r2SCAN+U predicts that Sr2CoOsO6 (P-1) has an average Bader charge of Sr of 1.64 e, an average Bader charge of Co of 1.48 e, an average Bader charge of Os of 2.51 e and an average Bader charge of O of -1.21 e.
r²SCAN predicts that Na6O(AsO4)Cl (F-43m) has an E_above_hull of 19 meV per atom, an E_coh per atom of 3.67 eV/atom and a density ρ of 2.54 g/cm3.
r²SCAN gives CeTcMnSi2 (I-4m2) a real part of the relative permittivity at 633 nm of 0.34 and a dielectric loss factor ε″ at 633 nm wavelength of 21.
r2SCAN+rVV10 gives Rb3Sb2OCl10 (I4/mmm) a volume-specific absorption cross-section σ_abs/V of a small sphere in H₂O (400–700 nm) of 2.1 μm²/μm³ and a volume-specific absorption cross-section σ_abs/V of a small sphere in H₂O (700–1350 nm) of 4.0 μm²/μm³.
r2SCAN shifted to the HSE06 gap gives Ba2NdSbO6 (Fm-3m) (remark: 4f levels left out) a refractive index in the long-wavelength limit of 1.94, a high-frequency dielectric constant of 3.77, a real part of the complex refractive index at 589 nm of 1.97, an Abbe number of 42, a lowest photon energy with direct absorption coefficient α_dir ≥ 1 μm⁻¹ of 6.30 eV and a theoretical absorption threshold measured from the band-gap energy of 0.60 eV.
r²SCAN predicts that HfZr6Ti2 (P6/mmm) has an interband ε2 at 3 eV of 18 and an interband ε2 at 5 eV of 7.2.
r2SCAN+rVV10 gives K2NpPuTe4 (P2/m) a μ_Np of 3.83 μB and a μ_Pu of 5.01 μB.
r²SCAN predicts that Al5C3N (P6_3/mmc) has an elastic tensor component C11 of 350 GPa, an elastic tensor component C12 of 130 GPa, an elastic tensor component C13 of 80.5 GPa, an elastic tensor component C33 of 345 GPa and an elastic tensor component C44 of 131 GPa.
r²SCAN predicts that NiPd3Sb2 (Ibam) has an antimony 5p occupation number per atom of 3.3 and an EF-referenced center of mass of the occupied Sb 5p partial DOS of -4.26 eV.
r²SCAN gives SrLa2Zn (P4mm) a formation energy from the elements of -0.10 eV/atom.
r²SCAN gives La2MnNiGe4 (Amm2) an electric field gradient Vzz at Mn of 1.83 ×10²¹ V/m², an EFG asymmetry parameter η at the Mn site of 0.89, a Mn quadrupolar coupling magnitude of 14.6 MHz, a highest zero-field quadrupole resonance frequency of the Mn nuclei of 3.94 MHz, an electric field gradient Vzz at Ni of -1.36 ×10²¹ V/m² and an EFG asymmetry parameter η at the Ni site of 0.77.
r2SCAN+rVV10 predicts that Cs3Ce3ThSe8 (R-3m) has an average Bader charge of Cs of 0.79 e, an average Bader charge of Ce of 1.82 e, an average Bader charge of Th of 2.24 e and an average Bader charge of Se of -1.26 e.
r²SCAN gives Ti3CrIr2 (Cmmm) a reflectance at a wavelength of 450 nm of 56 %, a reflectance at a wavelength of 550 nm of 63 %, a reflectance at a wavelength of 633 nm of 62 % and a reflectance at a wavelength of 650 nm of 62 %.
r²SCAN predicts that Y4Ru3Rh (P4/mmm) has a bare Drude plasma energy of 6.25 eV, a position of the lowest plasmon resonance of 11.55 eV, a −Re(ε)/Im(ε) at a wavelength of 633 nm of 0.17, a solar absorptivity of the opaque material of 41 %, a visible transmittance T_vis at a film thickness of 10 nm of 40 % and a width of the energy range where the principal components of Re ε differ in sign of 0.00 eV.
r²SCAN predicts that Pd4Al3Ge (R3) has a λ at the reflectance dip of 470 nm and a R_min at the reflectivity dip of 46 %.
r²SCAN predicts that CaAu8Sn3 (R3m) has an electric field gradient Vzz at Ca of -0.22 ×10²¹ V/m², an EFG asymmetry parameter η at the Ca site of 0.00, a Ca quadrupolar coupling magnitude of 0.213 MHz and a highest zero-field quadrupole resonance frequency of the Ca nuclei of 0.046 MHz.
r²SCAN gives the 99Ru Mössbauer parameters of Na3Mg2RuO6 (C2/m) a Ru Mössbauer isomer shift with respect to ruthenium metal of 0.06 mm/s, a ruthenium nuclear quadrupole coupling e²Qq of 0.14 mm/s, an electric field gradient Vzz at Ru of 1.76 ×10²¹ V/m² and an EFG asymmetry parameter η at the Ru site of 0.49.
r2SCAN+rVV10 gives Ba3Ir (P6_3/mcm) an elastic tensor component C11 of 17.2 GPa, an elastic tensor component C12 of 4.9 GPa, an elastic tensor component C13 of 3.1 GPa, an elastic tensor component C33 of 30.1 GPa and an elastic tensor component C44 of 2.9 GPa.
r²SCAN predicts that URh2Ge2 (P4/nmm) has an average Bader volume of U of 21.0 Å^3, an average Bader volume of Rh of 18.8 Å^3 and an average Bader volume of Ge of 15.2 Å^3.
r²SCAN predicts that double perovskite Na2LiAlH6 has a K0 of 37 GPa.
r²SCAN gives BaIn2Al2 (I4/mmm) a CIELAB lightness L* of 82, an a* (CIELAB colour) of 0.00, a b* value of -4 and a metric chroma C*ab of 4.
r²SCAN predicts that VCrPt3 (C2/c) has an average Bader volume of V of 9.6 Å^3, an average Bader volume of Cr of 10.0 Å^3 and an average Bader volume of Pt of 17.8 Å^3.
r²SCAN predicts that BaZnGa2Sn (Imm2) has a N(EF) including spin-orbit coupling of 0.25 per eV per atom.
r2SCAN+U gives CoPtSbO6 (P4_2nm) a cobalt 3d occupation number per atom of 6.8, an occupied Co 3d band center relative to the valence band maximum of -5.11 eV, a platinum 5d occupation number per atom of 7.5, an occupied Pt 5d band center relative to the valence band maximum of -3.81 eV, an antimony 5s occupation number per atom of 0.7 and an occupied Sb 5s band center relative to the valence band maximum of -8.94 eV.